formula & symmetry & case & theory & remark & energy of formation [eV] \\
\hline
monoclinic Mn6N & C2/m & neutral interstitial carbon atom (C_i), 28-atom cell, Mn-rich & SOGGA & doubtful: it includes the strain energy of another functional's geometry & 0.0 \\
monoclinic Ag2CdSeSiTe3 & Cm & neutral silicon vacancy defect (v_Si), 32-atom cell, from the pure elements & GGA-PBEsol & - & 2.1 \\